DFT results

According to r²SCAN on HSE06 geometries, the Si_As-Ga_As complex in zinc-blende GaAs (charge 0, spin 1/2, about C1 symmetry, nucleus: As with 4 Ga at 2.46 to 2.48 Å, 3.82 Å from the atom with the most spin) (remark: sensitive to the k-mesh; the isotropic part lacks core polarization; in a test radical the isotropic part was over 25% off the all-electron value) has a ⁷⁵As isotropic hfcc of 31.3 MHz and an axial component T of the As-75 hyperfine tensor (A∥ = a_iso + 2T) of 14.2 MHz.